First-principles data

MACE-MPA-0 (machine-learned potential) run on PdCo4Fe5 (space group P4/m, No. 83) (remark: without LO-TO splitting) finished: highest optical phonon frequency at Γ = 256 cm^-1
SevenNet-l3i5 (machine-learned potential) run on Fe3N2 (space group Pnma, No. 62) (remark: without LO-TO splitting) finished: highest optical phonon frequency at Γ = 564 cm^-1